DFT results

- bixbyite indium oxide, C_O-Al_In associate, In site (6 × O, 2.13–2.23 Å), q = +2: DFT (r2SCAN) partial charge q from Bader analysis of one In atom 3.3 Å away from the defect center, the lower in signed value of 2 types there 1.60 e, Bader charge of one In atom 3.3 Å from the defect center (higher value of the 2 types at that distance) 1.91 e, mean Bader charge per atom for 2 O atoms lying 3.5 Å from the defect center -1.27 e, net atomic charge from Bader analysis for one In atom 3.5 Å from the center of the defect 1.90 e, net atomic charge from Bader analysis for one O atom 3.8 Å from the center of the defect -1.26 e, mean Bader charge per atom for 2 In atoms lying 3.8 Å from the defect center 1.92 e